DFT results

With ωB97X-D3(BJ), we obtain for gaseous Fe(allyl)⁻ (quintet, anion of: (allyl)iron) a Hirshfeld charge on Fe of -0.38 e, a Hirshfeld charge of the allyl group of -0.62 e, a Hirshfeld spin population ρ_spin(Fe) of 3.89 and a Hirshfeld spin population on the allyl ligand of 0.11.
Calculations on gaseous FeI3⁺ (quintet, rearranged, cation of: iron triiodide) with ωB97X-D3(BJ) yield a Hirshfeld charge on Fe of 0.35 e, an algebraically smallest Hirshfeld charge of an individual iodine atom of -0.02 e, a most positive I net atomic charge by Hirshfeld partitioning of 0.33 e, a Hirshfeld spin population ρ_spin(Fe) of 3.60, a lowest Hirshfeld spin population (N_α − N_β) on one I atom of 0.07 and a highest iodine atomic spin population (Hirshfeld) of 0.26.